zabuyelite (Li2CO3) (-2.25% (100) biaxial strain, out-of-plane dimension fixed) was studied in PBE, where its conduction-band effective mass equals 1.84 m₀.